DFT results

With DFT-HSE06, we obtain for Tl vacancy in KTlO2 [R-3m] a transition level above valence band (+2/+1) of 0.95 eV and a transition level below conduction band (+2/+1) of 1.13 eV.

With DD-RSH-CAM, we obtain for Se vacancy in BiAsSe3 [R3m] (site 3a at 0 0 0.82) (remark: further charges may be stable) a transition level above valence band (+2/+1) of 0.68 eV, a transition level below conduction band (+2/+1) of 0.00 eV, a transition level above valence band (+1/0) of 0.68 eV and a transition level below conduction band (+1/0) of 0.00 eV.

With r2SCAN+rVV10 with HSE06 band edges, we obtain for F on S's site in RbSbS2 [P-1] (site 2i at 0.33 0.98 0.37) a transition level above valence band (+1/-1) of 1.64 eV and a transition level below conduction band (+1/-1) of 1.05 eV.

Calculations on a Fe_Al center in monoclinic Al4SnSe7 [Pc] (Wyckoff position 2a (0.5, 0.07, 0.0)) with DFT-HSE06 yield a transition level above valence band (0/-1) of 0.99 eV, a transition level below conduction band (0/-1) of 2.22 eV, a transition level above valence band (-1/-2) of 3.18 eV and a transition level below conduction band (-1/-2) of 0.03 eV.

With DFT-HSE06, we obtain for a Cu_i center in type-II clathrate Ge a transition level above valence band (+1/0) of 1.40 eV and a transition level below conduction band (+1/0) of 0.02 eV.

With r2SCAN+rVV10 with HSE06 band edges, we obtain for interstitial Zn in 2H-WSe2 [P63/mmc] (remark: further charges may be stable) a transition level above valence band (+2/+1) of 0.45 eV, a transition level below conduction band (+2/+1) of 1.05 eV, a transition level above valence band (+1/0) of 0.79 eV and a transition level below conduction band (+1/0) of 0.71 eV.

With DFT-HSE06, we obtain for a N_O center in monoclinic Nd(SO4)(OH) [P21/c] (on the 4e position, fractional coordinates 0.2, 0.07, 0.95) (remark: 4f levels left out) a transition level above valence band (+3/+2) of 0.66 eV, a transition level below conduction band (+3/+2) of 6.72 eV, a transition level above valence band (+2/+1) of 1.77 eV, a transition level below conduction band (+2/+1) of 5.61 eV, a transition level above valence band (+1/0) of 2.09 eV and a transition level below conduction band (+1/0) of 5.29 eV.

With DFT-HSE06, we obtain for a V_Cd center in cubic MgCd7Te8 [F-43m] (on the 4b lattice site at 0.5, 0.5, 0.5) (remark: further charges may be stable) a transition level above valence band (+2/0) of 0.40 eV, a transition level below conduction band (+2/0) of 1.35 eV, a transition level above valence band (0/-2) of 0.59 eV and a transition level below conduction band (0/-2) of 1.17 eV.

Calculations on C on O's site next to Hf on In's site in bixbyite In2O3 [Ia-3] with DFT-r2SCAN (remark: at or just beyond a band edge in HSE06) yield a transition level above valence band (0/-1) of 2.16 eV.

With DFT-HSE06, we obtain for a V_In center in tetragonal AgInS2 (remark: further charges may be stable) a transition level above valence band (-1/-3) of 1.51 eV and a transition level below conduction band (-1/-3) of 0.02 eV.

Calculations on N on Ge's site in Ba2GaGeN [P21/m] with DFT-HSE06 yield a transition level above valence band (+1/0) of 0.38 eV and a transition level below conduction band (+1/0) of 0.00 eV.

Calculations on a F_O center in trirutile ZnSb2O6 (8j site at (0.3, 0.3, 0.33)) with r2SCAN with HSE06 band edges yield a transition level above valence band (+1/0) of 2.74 eV and a transition level below conduction band (+1/0) of 0.02 eV.

Calculations on the (W_In + Sn_In) complex in monoclinic InGaZnO4 [P2/m] (alloy in an ordered configuration) with DFT-HSE06 (remark: at or just beyond a band edge in HSE06) yield a transition level above valence band (+2/+1) of 2.99 eV and a transition level below conduction band (+2/+1) of 0.00 eV.

Calculations on Na on Pr's site in NaPrTe2 [Fd-3m] with r2SCAN+rVV10 with HSE06 band edges (remark: further charges may be stable; 4f levels left out) yield a transition level above valence band (-1/-2) of 0.35 eV and a transition level below conduction band (-1/-2) of 1.27 eV.

With DFT-HSE06, we obtain for a V_N center in monoclinic C8H20Cl4N2Pb [P21/c] (remark: By its imaginary polar vibration the perfect crystal would distort at 0 K, and these numbers are for the undistorted form) a transition level above valence band (+1/-1) of 1.10 eV and a transition level below conduction band (+1/-1) of 2.80 eV.

Calculations on O vacancy in PbTiO3 [C2/c] (site 8f at 0.1 0.32 0.42) with DD-RSH-CAM (remark: further charges may be stable) yield a transition level above valence band (+2/0) of 3.65 eV and a transition level below conduction band (+2/0) of 1.09 eV.